Computed values

Br/Rh(111) with 5.4 Br atoms nm⁻² adsorbed on the originally clean surface, surface area of 0.75 nm² per cell
functional: r2SCAN+rVV10
remark: from a provisional projection; r2SCAN+rVV10's magnetism here may be an artefact
mean ICOHP of the intact Rh–Rh back bonds before modification, for surface Rh bonded to 1 Br of the added atoms: -1.27 eV
final-state average ICOHP of the unbroken back bonds to Rh of surface Rh atoms having 1 added Br neighbours: -1.21 eV